Calculated properties

Ru2B3 (P63/mmc, hexagonal), Ag incorporated on the Ru sublattice, 1 in 16 / BEEF-vdW / average DOS within approximately ±0.4 eV of the Fermi level: 0.251 states/eV per atom
Cu2SnTe3 (Cm, monoclinic) / DFT-HSE06 (remark: doubtful: the average over energy may be far from the value at the Fermi level itself, and can even change the other way) / average DOS within approximately ±0.4 eV of the Fermi level: 0.045 states/eV per atom
CuSbS2 (copper antimony disulfide) (P-1, triclinic), Ni incorporated on the Cu sublattice (2-fold site), 1 in 8 / DFT-HSE06 / computed widest gap in the density of states around EF: 1.293 eV / computed E_gap (HOMO-LUMO): 1.293 eV / M_tot per cell: 1 μ_B / maximum local spin moment: 0.885 μ_B; vs measured: CuSbS2 (Pnma): band gap = 1.5 eV (direct, p-type)
CuAu-type copper indium sulfide / DFT (LDA) / C33: 106.2 GPa / C44: 37.56 GPa / Poisson's ratio (Voigt–Reuss–Hill average): 0.347
MoVS4, sheet / DFT-r2SCAN / lattice parameter a: 3.187 Å / cell length b: 5.536 Å / out-of-plane distance between the outermost atoms: 3.022 Å
Fe5Pt5Pd2 (C2/m, monoclinic) / EAM (force field) / Hill shear modulus: 50.09 GPa / Hill-averaged Young's modulus: 139.4 GPa / Poisson's ratio (Voigt–Reuss–Hill average): 0.391 / polycrystalline longitudinal elastic wave velocity vl: 4.253 km s⁻¹ / S-wave velocity of the polycrystalline material: 1.797 km s⁻¹ / Debye temperature from elastic constants: 256.6 K
Pb3Se2Te (P-3m1), (11-20) surface, 8.8 Å film / vdW-DF3-opt2 / EA: 3.93 eV
Ni5Cu (P4/mmm, tetragonal), (101) facet, 4.8 Å film / DFT-HSE06 (remark: doubtful) / work function Φ: 4.19 eV
ordered Zr0.75Ti0.25S2, As incorporated on the S sublattice (next to 1 Ti and 2 Zr) in a sheet, 1 in 24 / PET-OMAD-S (machine-learned potential) / ΔE_sub: 2.40 eV
NbIrCo4 (F-43m, cubic), neutral Nb monovacancy, 24-atom cell / DFT-r2SCAN / mean radial displacement of the defect's first coordination shell (positive outward): -0.018 Å / maximum host-atom displacement: 0.087 Å
CoPTe (P213, cubic) / r²SCAN+rVV10 / computed band-gap energy: 0.62 eV
ZrIr6Al5 (Cmmm, orthorhombic) / MACE-MPA-0 (machine-learned potential) (remark: without LO-TO splitting) / maximum zone-center phonon frequency (no LO-TO splitting): 375 cm⁻¹
LiFeO3 (P1, triclinic), neutral Li monovacancy (site 2 of 2), 30-atom cell / DFT-r2SCAN (remark: not the ground state) / M_tot per cell: 17 μ_B / maximum local spin moment: 2.340 μ_B
Zr5In (P-62m, hexagonal), Hf incorporated on the Zr sublattice (next to 2 In and 10 Zr), 1 in 30 / mBEEF / average DOS within approximately ±0.4 eV of the Fermi level: 0.958 states/eV per atom
Mn2CoAl3 (P4/mmm, tetragonal), neutral antisite Co on the Mn sublattice, 24-atom cell, from the pure elements / SevenNet-l3i5 (machine-learned potential) / ΔEf: -0.34 eV
NiCu (I41/amd, tetragonal), (001) facet, 8.7 Å film / DFT-r2SCAN / net spin moment: 0.31 μB/atom
CsRbCaCl4, (100) film, about 8 Å thick, with Ba for the outermost Ca / TASK / IP: 6.52 eV
Cs2SnBrI3 (Immm, orthorhombic), (100) facet, 11.5 Å film / DFT-HSE06 / EA: 3.11 eV
Nb2MoNi (P4/mmm, tetragonal), (110) facet, 4.5 Å film / DFT-PBEsol / average DOS within approximately ±0.2 eV of the Fermi level: 0.864 states/eV per atom
RbCaBrI2 (P21/m, monoclinic) / DFT-HSE06 / computed direct band gap: 5.000 eV
Bi3Te2S (P-3m1), Al substituting for Bi (next to 3 S), 1 in 18 / optB88-vdW (remark: doubtful: it includes the strain energy of another functional's geometry) / ΔE_sub: -0.91 eV
Mg5PdIn (P4/mmm, tetragonal), Cd incorporated on the In sublattice, 1 in 4 / optB86b-vdW / average DOS within approximately ±0.4 eV of the Fermi level: 0.369 states/eV per atom
InGa5N3As3 (P3m1), Si substituting for N (site 1 of 3), 1 in 12 / DFT (LDA) (remark: doubtful: the moment doesn't fit the electron count, so bands are partly filled on this k-mesh) / M_tot per cell: 0.736 μ_B / maximum local spin moment: 0.052 μ_B
CsKMnCl4Br2 (I-4m2, tetragonal) / DFT-PBEsol / average electron effective mass: 0.75 m0
Ta4V2Si5 (C2/c, monoclinic) / r²SCAN+SOC / average DOS within approximately ±0.4 eV of the Fermi level: 0.505 states/eV per atom
NbIr3 (Pm-3m, cubic), Ru incorporated on the Nb sublattice, 1 in 8 / DFT-r2SCAN / lattice parameter a: 3.892 Å / average bond length at the dopant site (12 nearest neighbors): 2.728 Å / volumetric strain based on volume per atom: -0.560 %
ordered PtNiGe0.5Si0.5 (P4mm, tetragonal) / DFT-r2SCAN / lattice parameter a: 3.593 Å / unit cell dimension c: 6.093 Å
Si3GeS4 (C2) / r²SCAN+D3(BJ) (remark: doubtful) / average electron effective mass: 0.26 m0
TaPd2 (Immm, orthorhombic), Al incorporated on the Pd sublattice, 1 in 18 / DFT-HSE06 (remark: doubtful: it includes the strain energy of another functional's geometry) / ΔE_sub: -0.09 eV
SrRuIrSi2 (I-4m2, tetragonal), Mo incorporated on the Ru sublattice, 1 in 5 / DFT-r2SCAN / ΔE_sub: 1.60 eV
TiCo2Al2 (R3m) / DFT-PBEsol / lattice parameter a: 2.740 Å / unit cell dimension c: 30.02 Å
Zr2Ti2Cr3N7 (R3m, rhombohedral), S incorporated on the N sublattice (site 4 of 7), 4.76% S / DFT-PBEsol / lattice parameter a: 3.071 Å / unit cell dimension c: 50.95 Å / average bond length at the dopant site (6 nearest neighbors): 2.344 Å / volumetric strain based on volume per atom: 2.812 %